Simulation summary

Q: What does DFT-r2SCAN give for BaZnO2 (Pnma)?
A: The average net Bader charge per Ba atom is 1.54 e, the average net Bader charge per Zn atom is 1.18 e and the average net Bader charge per O atom is -1.36 e.

Q: What does DFT-r2SCAN give for SrPdZn6 (P4/mmm)?
A: The average net Bader charge per Sr atom is 1.37 e, the average net Bader charge per Pd atom is -0.80 e and the average net Bader charge per Zn atom is -0.09 e.

Task: estimate the DFT-r2SCAN result for Sr3PdIn3Sn2 (No. 189).
Answer: average net Bader charge per Sr atom 1.34 e, average net Bader charge per Pd atom -1.05 e, average net Bader charge per In atom -0.15 e and average net Bader charge per Sn atom -1.25 e

Q: What does DFT-r2SCAN give for Cm2O2(CN2) (No. 164)?
A: The average Bader charge of Cm is 2.10 e, the average net Bader charge per C atom is 1.73 e, the average net Bader charge per O atom is -1.34 e and the average net Bader charge per N atom is -1.63 e.

Task: estimate the DFT-r2SCAN result for LaNi2GaP (No. 129).
Answer: average net Bader charge per La atom 1.53 e, average net Bader charge per Ni atom -0.29 e, average net Bader charge per Ga atom -0.07 e and average net Bader charge per P atom -0.90 e

Task: estimate the DFT-r2SCAN result for V4CN (No. 14).
Answer: average net Bader charge per V atom 0.93 e, average net Bader charge per C atom -1.95 e and average net Bader charge per N atom -1.78 e

Task: estimate the DFT-r2SCAN result for Ti4NbIn3 (No. 139).
Answer: average net Bader charge per Ti atom 0.93 e, average net Bader charge per Nb atom -0.66 e and average net Bader charge per In atom -1.02 e

Task: estimate the DFT-r2SCAN result for Y2Au4Zn3In (No. 115).
Answer: average net Bader charge per Y atom 1.83 e, average net Bader charge per Au atom -1.13 e, average net Bader charge per Zn atom 0.17 e and average net Bader charge per In atom 0.38 e

Task: estimate the r²SCAN+rVV10 result for Na2Ba3PaS6 (No. 12).
Answer: average net Bader charge per Na atom 0.87 e, average net Bader charge per Ba atom 1.44 e, average net Bader charge per Pa atom 2.26 e and average net Bader charge per S atom -1.39 e

Task: estimate the DFT-r2SCAN result for PdSnF6 (P-31c).
Answer: average net Bader charge per Pd atom 1.41 e, average net Bader charge per Sn atom 2.85 e and average net Bader charge per F atom -0.71 e

Task: estimate the DFT-r2SCAN result for ScCo6Al5 (No. 65).
Answer: average net Bader charge per Sc atom 1.44 e, average net Bader charge per Co atom -1.79 e and average net Bader charge per Al atom 1.86 e

Task: estimate the DFT-r2SCAN result for HfMn3B2 (No. 191).
Answer: average net Bader charge per Hf atom 1.60 e, average net Bader charge per Mn atom 0.15 e and average net Bader charge per B atom -1.03 e

Task: estimate the DFT-r2SCAN result for Nb4Mo3Mn (P4/mmm).
Answer: average net Bader charge per Nb atom 0.55 e, average net Bader charge per Mo atom -0.59 e and average net Bader charge per Mn atom -0.44 e

Q: What does DFT-r2SCAN give for Hf3MnNi12 (No. 123)?
A: The average net Bader charge per Hf atom is 1.59 e, the average net Bader charge per Mn atom is 0.70 e and the average net Bader charge per Ni atom is -0.46 e.

Q: What does DFT-r2SCAN give for bcc Ra?
A: The average net Bader charge per Ra atom is 0.00 e.

Task: estimate the DFT-r2SCAN result for HoPdGe (No. 44).
Answer: average net Bader charge per Ho atom 1.64 e, average net Bader charge per Pd atom -1.00 e and average net Bader charge per Ge atom -0.64 e

Task: estimate the r²SCAN+rVV10 result for K4La3BiS8 (No. 166).
Answer: average net Bader charge per K atom 0.81 e, average net Bader charge per La atom 1.92 e, average net Bader charge per Bi atom 1.38 e and average net Bader charge per S atom -1.30 e

Q: What does DFT-r2SCAN give for Na5SrNbP4 (Cc)?
A: The average net Bader charge per Na atom is 0.82 e, the average net Bader charge per Sr atom is 1.41 e, the average net Bader charge per Nb atom is 1.40 e and the average net Bader charge per P atom is -1.73 e.

Task: estimate the DFT-r2SCAN result for Sr3Zn2Sn4 (C2/m).
Answer: average net Bader charge per Sr atom 1.39 e, average net Bader charge per Zn atom -0.25 e and average net Bader charge per Sn atom -0.92 e

Q: What does DFT-r2SCAN give for Sc3Rh2In4 (P-6)?
A: The average net Bader charge per Sc atom is 1.52 e, the average net Bader charge per Rh atom is -1.52 e and the average net Bader charge per In atom is -0.38 e.

Task: estimate the DFT-r2SCAN result for HoZnIn (P63/mmc).
Answer: average net Bader charge per Ho atom 1.45 e, average net Bader charge per Zn atom -0.54 e and average net Bader charge per In atom -0.91 e

Task: estimate the DFT-r2SCAN result for Ca2ScIr7P3 (Cm).
Answer: average net Bader charge per Ca atom 1.40 e, average net Bader charge per Sc atom 1.68 e, average net Bader charge per Ir atom -0.56 e and average net Bader charge per P atom -0.18 e

Task: estimate the r²SCAN+rVV10 result for RbHgInI4 (No. 12).
Answer: average net Bader charge per Rb atom 0.85 e, average net Bader charge per Hg atom 0.00 e, average net Bader charge per In atom 1.11 e and average net Bader charge per I atom -0.49 e

Task: estimate the r²SCAN+U result for Sr3Fe2ScO9 (No. 164).
Answer: average net Bader charge per Sr atom 1.63 e, average net Bader charge per Fe atom 1.98 e, average net Bader charge per Sc atom 2.04 e and average net Bader charge per O atom -1.21 e

Q: What does DFT-r2SCAN give for Ag2CdZn3Ga2S8 (No. 1)?
A: The average net Bader charge per Ag atom is 0.43 e, the average net Bader charge per Cd atom is 0.95 e, the average net Bader charge per Zn atom is 0.98 e, the average net Bader charge per Ga atom is 1.34 e and the average net Bader charge per S atom is -0.93 e.

Task: estimate the r²SCAN+U result for TaVMoO6 (P-31c).
Answer: average net Bader charge per Ta atom 2.99 e, average net Bader charge per V atom 1.97 e, average net Bader charge per Mo atom 2.42 e and average net Bader charge per O atom -1.23 e

Task: estimate the DFT-r2SCAN result for Ba2ZnAl2 (No. 71).
Answer: average net Bader charge per Ba atom 1.09 e, average net Bader charge per Zn atom -1.56 e and average net Bader charge per Al atom -0.31 e

Task: estimate the DFT-r2SCAN result for TiTa2Rh (No. 99).
Answer: average net Bader charge per Ti atom 1.14 e, average net Bader charge per Ta atom 0.13 e and average net Bader charge per Rh atom -1.40 e

Task: estimate the r²SCAN+U result for Ca2YFe4SbO12 (P-1).
Answer: average net Bader charge per Ca atom 1.62 e, average net Bader charge per Y atom 2.28 e, average net Bader charge per Fe atom 1.84 e, average net Bader charge per Sb atom 3.08 e and average net Bader charge per O atom -1.33 e

Q: What does DFT-r2SCAN give for HfFeZn2 (No. 63)?
A: The average net Bader charge per Hf atom is 1.48 e, the average net Bader charge per Fe atom is -0.50 e and the average net Bader charge per Zn atom is -0.49 e.

Q: What does DFT-r2SCAN give for ScPd2Ga (No. 225)?
A: The average net Bader charge per Sc atom is 1.64 e, the average net Bader charge per Pd atom is -0.92 e and the average net Bader charge per Ga atom is 0.20 e.

Q: What does DFT-r2SCAN give for Y2RhB10 (No. 55)?
A: The average net Bader charge per Y atom is 1.95 e, the average net Bader charge per Rh atom is -0.47 e and the average net Bader charge per B atom is -0.34 e.